Simulation summary

- Cu1 F4 K2 [Cmce, orthorhombic]: r2SCAN+U electrons per atom (filled shells, K 3p) 6.0, band centre from the valence band top (filled shells, K 3p) -11.23 eV, electrons per atom (filled shells, Cu 3d) 9.1, band centre from the valence band top (filled shells, Cu 3d) -2.83 eV, electrons per atom (filled shells, F 2p) 5.8, band centre from the valence band top (filled shells, F 2p) -2.71 eV
- O6 Rb2 Sr2 U1 [C2/m, monoclinic]: r2SCAN electrons per atom (filled shells, O 2p) 4.9, band centre from the valence band top (filled shells, O 2p) -1.37 eV
- TlMnF6 [P-1]: r2SCAN+U electrons per atom (filled shells, F 2p) 5.6, band centre from the valence band top (filled shells, F 2p) -3.29 eV
- La8RhPt5 [I-4]: r2SCAN electrons per atom (filled shells, Pt 5d) 8.9, band centre from the Fermi level (filled shells, Pt 5d) -3.65 eV
- Au3 Ba1 Ge1 [P4/nmm, tetragonal]: r2SCAN electrons per atom (filled shells, Ba 5p) 6.0, band centre from the Fermi level (filled shells, Ba 5p) -13.94 eV, electrons per atom (filled shells, Au 5d) 9.7, band centre from the Fermi level (filled shells, Au 5d) -4.75 eV, electrons per atom (filled shells, Ge 4s) 1.6, band centre from the Fermi level (filled shells, Ge 4s) -9.11 eV
- Ac1 As1 Co1 O6 [C2, monoclinic]: r2SCAN+U electrons per atom (filled shells, Co 3d) 6.9, band centre from the valence band top (filled shells, Co 3d) -3.23 eV, electrons per atom (filled shells, Ac 6d) 0.9, band centre from the valence band top (filled shells, Ac 6d) -2.99 eV, electrons per atom (filled shells, Ac 5f) 0.4, band centre from the valence band top (filled shells, Ac 5f) -2.33 eV
- MgPd6In8 [R-3]: r2SCAN electrons per atom (filled shells, Pd 4d) 9.4, band centre from the Fermi level (filled shells, Pd 4d) -3.37 eV, electrons per atom (filled shells, In 5s) 1.1, band centre from the Fermi level (filled shells, In 5s) -6.06 eV, electrons per atom (filled shells, In 5p) 2.1, band centre from the Fermi level (filled shells, In 5p) -3.32 eV
- Au2 Cu2 Hf1 [R-3m, rhombohedral]: r2SCAN electrons per atom (filled shells, Hf 5d) 3.2, band centre from the Fermi level (filled shells, Hf 5d) -3.04 eV, electrons per atom (filled shells, Cu 3d) 9.7, band centre from the Fermi level (filled shells, Cu 3d) -3.15 eV, electrons per atom (filled shells, Au 5d) 9.6, band centre from the Fermi level (filled shells, Au 5d) -5.30 eV
- C10H11NO2 [P21]: r2SCAN+rVV10 electrons per atom (filled shells, N 2p) 3.5, band centre from the valence band top (filled shells, N 2p) -3.20 eV
- C<sub>14</sub>H<sub>15</sub>N<sub>3</sub>S [P-1, triclinic]: r2SCAN+rVV10 electrons per atom (filled shells, S 3p) 4.4, band centre from the valence band top (filled shells, S 3p) -1.26 eV
- Al1 Bi2 Br1 Se4 [C2/m, monoclinic]: r2SCAN+rVV10 electrons per atom (filled shells, Br 4p) 5.5, band centre from the valence band top (filled shells, Br 4p) -1.99 eV
- Ag1 Ga1 P2 Se6 [P-31c, trigonal]: r2SCAN+rVV10 electrons per atom (filled shells, Se 4p) 4.4, band centre from the valence band top (filled shells, Se 4p) -2.92 eV
- CH14CoN11O7 [I41md]: r2SCAN+rVV10 electrons per atom (filled shells, N 2p) 3.4, band centre from the valence band top (filled shells, N 2p) -5.31 eV, electrons per atom (filled shells, H 1s) 0.4, band centre from the valence band top (filled shells, H 1s) -6.67 eV
- C8H6F8N4O8 [P21/c]: r2SCAN+rVV10 electrons per atom (filled shells, N 2p) 2.7, band centre from the valence band top (filled shells, N 2p) -5.85 eV, electrons per atom (filled shells, F 2p) 5.2, band centre from the valence band top (filled shells, F 2p) -5.10 eV
- Ce8Re13B12 [R-3m]: r2SCAN electrons per atom (filled shells, B 2p) 2.4, band centre from the Fermi level (filled shells, B 2p) -4.29 eV
- Ag14 In1 Sb1 [Amm2, orthorhombic]: r2SCAN electrons per atom (filled shells, Ag 4d) 9.9, band centre from the Fermi level (filled shells, Ag 4d) -4.84 eV, electrons per atom (filled shells, In 5s) 1.4, band centre from the Fermi level (filled shells, In 5s) -5.88 eV, electrons per atom (filled shells, In 5p) 2.6, band centre from the Fermi level (filled shells, In 5p) -3.67 eV
- LaI2 [I4/mmm]: r2SCAN+rVV10 electrons per atom (filled shells, La 5d) 2.2, electrons per atom (filled shells, La 4f) 0.2, band centre from the Fermi level (filled shells, La 4f) -3.03 eV, electrons per atom (filled shells, I 5p) 5.2, band centre from the Fermi level (filled shells, I 5p) -4.30 eV
- Al1 K6 P3 [P2<sub>1</sub>/m, monoclinic]: r2SCAN+rVV10 electrons per atom (filled shells, K 3p) 6.0, band centre from the valence band top (filled shells, K 3p) -14.94 eV, electrons per atom (filled shells, Al 3p) 2.0, electrons per atom (filled shells, P 3p) 4.6, band centre from the valence band top (filled shells, P 3p) -1.19 eV
- Ag2 F8 Mn1 [P-3m1, trigonal]: r2SCAN+U electrons per atom (filled shells, Ag 4d) 9.3, band centre from the valence band top (filled shells, Ag 4d) -1.96 eV, electrons per atom (filled shells, Mn 3d) 4.6, band centre from the valence band top (filled shells, Mn 3d) -4.01 eV, electrons per atom (filled shells, F 2p) 5.6, band centre from the valence band top (filled shells, F 2p) -2.71 eV
- K2 Sn1 Sr1 Te4 [I-42m, tetragonal]: r2SCAN+rVV10 electrons per atom (filled shells, K 3p) 6.0, band centre from the valence band top (filled shells, K 3p) -13.63 eV, electrons per atom (filled shells, Sn 5s) 1.4, band centre from the valence band top (filled shells, Sn 5s) -7.47 eV, electrons per atom (filled shells, Sn 5p) 2.3, electrons per atom (filled shells, Te 5s) 1.8
- La1 Ni4 Rh1 [Cmmm, orthorhombic]: r2SCAN electrons per atom (filled shells, La 5d) 2.4, band centre from the Fermi level (filled shells, La 5d) -2.79 eV, electrons per atom (filled shells, La 4f) 0.2, band centre from the Fermi level (filled shells, La 4f) -1.78 eV, electrons per atom (filled shells, Ni 3d) 8.8, band centre from the Fermi level (filled shells, Ni 3d) -1.86 eV
- C11H16BNO4 [P21]: r2SCAN+rVV10 electrons per atom (filled shells, C 2p) 2.8, band centre from the valence band top (filled shells, C 2p) -4.13 eV, electrons per atom (filled shells, H 1s) 0.6, band centre from the valence band top (filled shells, H 1s) -5.26 eV, electrons per atom (filled shells, B 2p) 1.3, band centre from the valence band top (filled shells, B 2p) -4.19 eV
- C18H20Cl6N2Si2 [P-1]: r2SCAN+rVV10 electrons per atom (filled shells, N 2p) 3.8, band centre from the valence band top (filled shells, N 2p) -5.87 eV, electrons per atom (filled shells, H 1s) 0.7, band centre from the valence band top (filled shells, H 1s) -5.71 eV, electrons per atom (filled shells, Si 3p) 1.2, band centre from the valence band top (filled shells, Si 3p) -6.26 eV
- Br1 Cl5 Np2 [Pm, monoclinic]: r2SCAN+U electrons per atom (filled shells, Np 6d) 1.6, electrons per atom (filled shells, Np 5f) 4.2, band centre from the valence band top (filled shells, Np 5f) -0.35 eV, electrons per atom (filled shells, Br 4p) 5.3, band centre from the valence band top (filled shells, Br 4p) -2.41 eV, electrons per atom (filled shells, Cl 3p) 5.4
- Sr2PtCuIn4 [Amm2]: r2SCAN electrons per atom (filled shells, In 5p) 2.4, band centre from the Fermi level (filled shells, In 5p) -2.58 eV
- Pd5 Sn2 Sr1 [Immm, orthorhombic]: r2SCAN electrons per atom (filled shells, Pd 4d) 9.4, band centre from the Fermi level (filled shells, Pd 4d) -2.94 eV, electrons per atom (filled shells, Sn 5s) 1.5, band centre from the Fermi level (filled shells, Sn 5s) -7.76 eV, electrons per atom (filled shells, Sn 5p) 2.7, band centre from the Fermi level (filled shells, Sn 5p) -3.40 eV
- H3 Rb1 S2 [P-1, triclinic]: r2SCAN+rVV10 electrons per atom (filled shells, Rb 4p) 6.0, band centre from the valence band top (filled shells, Rb 4p) -9.93 eV, electrons per atom (filled shells, H 1s) 0.7, band centre from the valence band top (filled shells, H 1s) -5.78 eV, electrons per atom (filled shells, S 3p) 4.7, band centre from the valence band top (filled shells, S 3p) -1.96 eV
- Ce3 Ge1 Na1 S7 [P6<sub>3</sub>, hexagonal]: r2SCAN electrons per atom (filled shells, S 3p) 4.7, band centre from the valence band top (filled shells, S 3p) -3.03 eV
- Ba4GaNb3O12 [Im-3m]: r2SCAN electrons per atom (filled shells, Ba 5p) 5.9, band centre from the Fermi level (filled shells, Ba 5p) -13.50 eV, electrons per atom (filled shells, Ga 4s) 0.5, band centre from the Fermi level (filled shells, Ga 4s) -8.84 eV, electrons per atom (filled shells, Ga 4p) 0.7, band centre from the Fermi level (filled shells, Ga 4p) -6.57 eV
- B3 N1 Ti3 [Cmcm, orthorhombic]: r2SCAN electrons per atom (filled shells, Ti 3d) 2.7, band centre from the Fermi level (filled shells, Ti 3d) -3.02 eV, electrons per atom (filled shells, B 2p) 2.6, band centre from the Fermi level (filled shells, B 2p) -4.60 eV, electrons per atom (filled shells, N 2p) 4.2, band centre from the Fermi level (filled shells, N 2p) -5.43 eV
- Ag1 S4 Ti2 [Fd-3m, cubic]: r2SCAN electrons per atom (filled shells, Ag 4d) 9.7, band centre from the Fermi level (filled shells, Ag 4d) -4.42 eV, electrons per atom (filled shells, Ti 3d) 2.6, band centre from the Fermi level (filled shells, Ti 3d) -3.39 eV, electrons per atom (filled shells, S 3p) 4.7, band centre from the Fermi level (filled shells, S 3p) -3.97 eV
- Y2NiGa10 [I4/mmm]: r2SCAN electrons per atom (filled shells, Y 4d) 2.0, band centre from the Fermi level (filled shells, Y 4d) -3.02 eV, electrons per atom (filled shells, Ni 3d) 8.9, band centre from the Fermi level (filled shells, Ni 3d) -2.52 eV, electrons per atom (filled shells, Ga 4s) 1.0, band centre from the Fermi level (filled shells, Ga 4s) -7.33 eV